DFT-r2SCAN gives FeZnP₂O₇ (space group P1) a formation energy per atom of -2.12 eV per atom.
DFT (LDA) gives manganese aluminum oxide (MnAlO₃) (space group R3̄) (remark: not the ground state; doubtful: it includes the strain energy of another functional's geometry) a formation energy per atom of -2.58 eV per atom.
r²SCAN+SOC predicts that barium strontium calcium sulfide (Ba₂SrCaS₄) (space group P2/m) has a formation energy per atom of -2.43 eV per atom.
DFT-PBEsol predicts that magnesium nickel oxide (MgNiO₂) (space group I4₁/amd) (remark: not the ground state) has a formation energy per atom of -1.66 eV per atom.